optB88-vdW//rev-vdW-DF2 predicts that splitting of CCCCC* into co-products CCC* and C2* on the (10-15) face of ruthenium (remark: the same calculation in rev-vdW-DF2 missed its lab check) has a reaction barrier measured from the adsorbed reactant of 0.78 eV.